First-principles data

With PBE+D3(BJ), we obtain for tetragonal ZnPbF6 (P4/mmm) a formation energy of -1.8 eV/atom.